RPBE run on Cu on the Al site at the (101)[010] symmetric tilt grain boundary of θ-CuAl₂, solute coverage of 1.08 nm⁻² (remark: not checked against measurements; a lower structure of the clean boundary exists) finished: most-stable-site segregation energy, bulk CuAl₂ same-site reference, negative when bound = -0.48 eV